DFT results

Y2Rh3AuGe4 in P-4m2 by HSE06 → computed band gap 0.00 eV
La3Ni4In4 in Immm by r2SCAN → computed band gap 0.00 eV
KAmNb4O12 in Amm2 by r2SCAN → computed band gap 0.50 eV
Zn12Sn in I4/mmm by r2SCAN → computed band gap 0.00 eV